First-principles data

Task: estimate the MS2 result for barium gold arsenide (Ba₂AuAs) [R-3m] (remark: doubtful: it includes the strain energy of another functional's geometry).
Answer: energy relative to the Fm-3m structure 69.49 meV/atom

Q: What does LDA (VWN) give for the Hf-Pd-Al compound HfPd₂Al [P6₃/mmc] (remark: doubtful: it includes the strain energy of another functional's geometry)?
A: The energy relative to the Fm-3m structure is -19.01 meV/atom.

Task: estimate the SCAN result for barium gold antimonide (Ba₂AuSb) [Amm2] (remark: doubtful: it includes the strain energy of another functional's geometry).
Answer: energy relative to the Fm-3m structure 53.14 meV/atom